Computed values

Q: What does HSE06+BSE give for Mg1 O6 Sr5 (space group C2/m, no. 12) (+1% isotropic strain within the (100) plane)?
A: The refractive index at 589 nm with excitons is 2.016.

Q: What does DFT-r2SCAN give for Ge3 Si3 Sn2 (space group Pm, no. 6)?
A: The mean distance from Ge to its 4 nearest neighbours is 2.489 Å and the mean distance from Si to its 4 nearest neighbours is 2.479 Å.